At the r2SCAN meta-GGA level, LaAgO2 (space group R-3m) shows a r2SCAN Boltzmann-transport lattice thermal conductivity κl along the best-conducting direction at room temperature of 9.34 W/mK.
At the r2SCAN meta-GGA level, the magnesium copper silver antimonide Mg4CuAg3Sb4 (space group I-42m) shows a heat of formation of -0.28 eV atom⁻¹.